DFT results

Compound  System  Method  Remark  Mean O 1s binding energy shift in the initial-state approximation, relative to the same atoms without the defect [eV]
amorphous InGaZnO4 quenched at 3 K/ps  12 O atoms (those within 4 Å of the defect) at interstitial H (charge -1; as H on metal; nearest metals Zn at 1.6 Å, Ga at 1.7 Å, Zn at 3.0 Å, Ga at 3.2 Å and In at 3.3 Å)  r2SCAN  not checked against measurements; a learned potential made the glass; usually not the lowest form at this charge; without the cell's charged background, about 0.2 eV higher per unit of positive charge  -0.11